Formula & Case & Method & Remark & Result \\
\hline
CH3C(O)CHC(O)CH3(a) + O(a) → CH$_3$C(O)CHC(CH$_2$)O(a) + OH(a) on the Rh(100) slab & acac: acetylacetonate & harmonic transition-state theory on RPBE//rev-vdW-DF2 & - & log10 of the forward rate constant in s⁻¹ at 200 °C, per site at unit coverages 3.4; log10 of the forward rate constant in s⁻¹ at 300 °C, per site at unit coverages 4.9; log10 of the forward rate constant in s⁻¹ at 400 °C, per site at unit coverages 6.0; log10 k$_b$ (s⁻¹ per site, unit coverages) at 300 °C 4.6 \\
dissociation of adsorbed HCHO into adsorbed HCO and adsorbed H on the Si-terminated (021) surface of ZrSi$_2$ (c < a < b setting) & - & harmonic transition-state theory on optB88-vdW//rev-vdW-DF2 & the same calculation in rev-vdW-DF2 missed its lab check on barriers & log10 of the rate constant of the forward reaction in s⁻¹ at 200 °C 1.6; log10 of the rate constant of the forward reaction in s⁻¹ at 300 °C 3.6; log10 of the rate constant of the forward reaction in s⁻¹ at 400 °C 5.0; log10 k$_b$ (s⁻¹ per site, unit coverages) at 300 °C 4.2; base-10 logarithm of the reactive sticking coefficient at 300 °C 0.0 \\
NH$_3$* dissociation to NH$_2$* and H* on the Al/Ni-terminated NiAl(110) surface at a preadsorbed NH coverage of 6.4 nm⁻² & 0.94 nm² surface supercell & harmonic transition-state theory on rev-vdW-DF2 & this method missed its lab check on clean surfaces' barriers; the surface itself rearranges & log10 of the rate constant of the forward reaction in s⁻¹ at 200 °C 4.9; log10 of the rate constant of the forward reaction in s⁻¹ at 300 °C 6.3; log10 of the rate constant of the forward reaction in s⁻¹ at 400 °C 7.3 \\
surface reaction HfNF$_3$* + H* ⟶ HfNF$_2$* + HF* on the Hf/N-terminated HfN(100) slab & - & harmonic transition-state theory on RPBE//rev-vdW-DF2 & a much lower path may exist; the saddle is mainly another motion than the bond's breaking; a reactant or product has no intact minimum & log10 of the forward rate constant in s⁻¹ at 200 °C, per site at unit coverages -19.4; log10 of the forward rate constant in s⁻¹ at 300 °C, per site at unit coverages -13.5; log10 of the forward rate constant in s⁻¹ at 400 °C, per site at unit coverages -9.3 \\
reaction Mo((CH3)3CN)2(CH3NCH2)(N(CH3)2)* → Mo((CH3)3CN)2(N(CH3)2)* + CH3NCH2* on Si-terminated Mo5Si3(110) & - & harmonic transition-state theory on rev-vdW-DF2 & this method missed its lab check on barriers; the barrier may be too low, as DFT didn't follow the whole path & log10 of the rate constant of the forward reaction in s⁻¹ at 200 °C 10.3; log10 of the rate constant of the forward reaction in s⁻¹ at 300 °C 10.7; log10 of the rate constant of the forward reaction in s⁻¹ at 400 °C 11.0; log10 k$_b$ (s⁻¹ per site, unit coverages) at 300 °C -3.2 \\
elementary step SiIOCH(CH$_3$)$_2$* → CH$_3$CH(CH$_3$)O* + SiI* over the Si termination of C49-TiSi$_2$(021) indexed with a < c < b & - & harmonic transition-state theory on r2SCAN+rVV10//rev-vdW-DF2 & the same calculation in rev-vdW-DF2 missed its lab check on barriers & log10 of the rate constant of the forward reaction in s⁻¹ at 200 °C 7.7; log10 of the rate constant of the forward reaction in s⁻¹ at 300 °C 8.6; log10 of the rate constant of the forward reaction in s⁻¹ at 400 °C 9.1; log10 k$_b$ (s⁻¹ per site, unit coverages) at 300 °C 2.3 \\
splitting of Si$_3$H$_8$* into SiH$_3$SiH$_2$SiH$_2$* and H* on Si-terminated RhSi(011) in the MnP structure type, indexed with b < a < c, precovered by 12.6 Si per square nanometre & 1.58 nm² surface supercell & harmonic transition-state theory on optB88-vdW//rev-vdW-DF2 & the same calculation in rev-vdW-DF2 missed its lab check on clean surfaces' barriers; the search may have missed a lower arrangement of the layer & log10 of the rate constant of the forward reaction in s⁻¹ at 200 °C 8.3; log10 of the rate constant of the forward reaction in s⁻¹ at 300 °C 8.9; log10 of the rate constant of the forward reaction in s⁻¹ at 400 °C 9.3; log10 k$_b$ (s⁻¹ per site, unit coverages) at 300 °C 3.3; base-10 logarithm of the reactive sticking coefficient at 300 °C -1.8 \\
the reaction MoCp(CO)2(NO)* → MoCp(CO)2* + NO* on Mo(321) precovered with 10.8 NH per nm² & 1.67 nm² cell & harmonic transition-state theory on optB88-vdW//rev-vdW-DF2 & the same calculation in rev-vdW-DF2 missed its lab check on clean surfaces' barriers; the surface itself rearranges; an adsorbed state may be short-lived; it may split as it lands; the barrier may be far too high, as the path may not begin at the reactant's lowest pose; only an estimate, as no saddle converged; may be too fast, as any rise to the separated fragments isn't counted & log10 of the rate constant of the forward reaction in s⁻¹ at 200 °C -2.8; log10 of the rate constant of the forward reaction in s⁻¹ at 300 °C -0.6; log10 of the rate constant of the forward reaction in s⁻¹ at 400 °C 1.0 \\
reaction CH4* → CH3* + H* on Si-terminated PtSi(011) (axes b < a < c) precovered with 3.8 CH3 per nm² & 1.58 nm² surface supercell & harmonic transition-state theory on rev-vdW-DF2 & this method missed its lab check on clean surfaces' barriers & log10 of the rate constant of the forward reaction in s⁻¹ at 200 °C -3.4; log10 of the rate constant of the forward reaction in s⁻¹ at 300 °C -1.1; log10 of the rate constant of the forward reaction in s⁻¹ at 400 °C 0.6; log10 k$_b$ (s⁻¹ per site, unit coverages) at 300 °C -7.1; log10 γ (reaction probability per gas-phase collision with the surface, no blocking by the layer, 300 °C) -12.3 \\
reaction Ru(CH2CHCH2)2(cod)* → Ru(CH2CHCH2)(CH2CHCH)(cod)* + H* on Ru(0001) precovered with 10.1 H per nm² & 1.59 nm² cell, cod: 1,5-cyclooctadiene & harmonic transition-state theory on r2SCAN+rVV10//rev-vdW-DF2 & the same calculation in rev-vdW-DF2 missed its lab check on clean surfaces' barriers; the search may have missed a lower arrangement of the layer; the barrier may be too low, as DFT didn't follow the whole path; may be too fast, as any rise to the separated fragments isn't counted & log10 of the rate constant of the forward reaction in s⁻¹ at 200 °C 11.5; log10 of the rate constant of the forward reaction in s⁻¹ at 300 °C 11.6; log10 of the rate constant of the forward reaction in s⁻¹ at 400 °C 11.7 \\
AlH$_2$I(ads) → AlHI(ads) + H(ads) on Al/Cu-terminated θ-CuAl$_2$(101) & - & harmonic transition-state theory on optB88-vdW//rev-vdW-DF2 & the same calculation in rev-vdW-DF2 missed its lab check on barriers & log10 of the rate constant of the forward reaction in s⁻¹ at 200 °C 11.1; log10 of the rate constant of the forward reaction in s⁻¹ at 300 °C 11.4; log10 of the rate constant of the forward reaction in s⁻¹ at 400 °C 11.6; log10 k$_b$ (s⁻¹ per site, unit coverages) at 300 °C 10.0; base-10 logarithm of the reactive sticking coefficient at 300 °C 0.0 \\
elementary step acac* + H$_2$O$_2$* -> Hacac* + OOH* on the Ni(111) surface & Hacac: acetylacetone (enol), acac: acetylacetonate & harmonic transition-state theory on rev-vdW-DF2 & this method missed its lab check on barriers; only an estimate, as no saddle converged; a reactant or product has no intact minimum & log10 of the forward rate constant in s⁻¹ at 200 °C, per site at unit coverages 8.2; log10 of the forward rate constant in s⁻¹ at 300 °C, per site at unit coverages 8.8; log10 of the forward rate constant in s⁻¹ at 400 °C, per site at unit coverages 9.1 \\
the reaction Co(iPr-amd)2* → Co(CH3CH(CH3)NC(CH2)NCH(CH3)CH3)(iPr-amd)* + H* on Si-terminated CoSi2(111) precovered with 4.0 I per nm² & 1.49 nm² cell, iPr-amd: N,N'-diisopropylacetamidinate & harmonic transition-state theory on r2SCAN+rVV10//rev-vdW-DF2 & the same calculation in rev-vdW-DF2 missed its lab check on clean surfaces' barriers; may be too fast, as any rise to the separated fragments isn't counted; may be bound too weakly, as this method favours another spin & log10 of the rate constant of the forward reaction in s⁻¹ at 200 °C -6.4; log10 of the rate constant of the forward reaction in s⁻¹ at 300 °C -3.2; log10 of the rate constant of the forward reaction in s⁻¹ at 400 °C -1.0 \\
the reaction Pt(MeCp)(CH3)3* + O* → Pt(CH3)3* + cyclo[C(CH3)(O)CHCHCHCH]* on Pt(111) & - & harmonic transition-state theory on r2SCAN+rVV10//rev-vdW-DF2 & the same calculation in rev-vdW-DF2 missed its lab check on barriers; only an estimate, as no saddle converged & log10 of the forward rate constant in s⁻¹ at 200 °C, per site at unit coverages 4.8; log10 of the forward rate constant in s⁻¹ at 300 °C, per site at unit coverages 6.2; log10 of the forward rate constant in s⁻¹ at 400 °C, per site at unit coverages 7.2; log10 k$_b$ (s⁻¹ per site, unit coverages) at 300 °C -12.4 \\
reaction Ti(N(CH3)2)2Cl2* → Ti(N(CH3)2)2Cl* + Cl* on Al-terminated γ-TiAl(110) precovered with 6.6 H per nm² & 1.37 nm² surface supercell & harmonic transition-state theory on r2SCAN+rVV10//rev-vdW-DF2 & the same calculation in rev-vdW-DF2 missed its lab check on clean surfaces' barriers; the energy of spin polarization is rev-vdW-DF2's; the layer rearranges into a lower form than its reference; counts from the reactant's rearranged layer; the slab's lower magnetic state isn't used; may be too fast, as any rise to the separated fragments isn't counted & log10 of the rate constant of the forward reaction in s⁻¹ at 200 °C 6.5; log10 of the rate constant of the forward reaction in s⁻¹ at 300 °C 7.7; log10 of the rate constant of the forward reaction in s⁻¹ at 400 °C 8.6 \\
CH$_3$NCH* splitting into CH$_3$N* and CH* on the (110) facet of D0₂₃-ZrAl$_3$, Al-terminated & - & harmonic transition-state theory on RPBE//rev-vdW-DF2 & - & log10 of the rate constant of the forward reaction in s⁻¹ at 200 °C 0.0; log10 of the rate constant of the forward reaction in s⁻¹ at 300 °C 2.2; log10 of the rate constant of the forward reaction in s⁻¹ at 400 °C 3.8; log10 k$_b$ (s⁻¹ per site, unit coverages) at 300 °C -0.9 \\